Simulation summary

| crystal | symmetry | functional | net magnetic moment [μB/atom] |
|---|---|---|---|
| magnesium iron oxide (MgFeO2) | R-3m | DFT-PBEsol | 1.00 |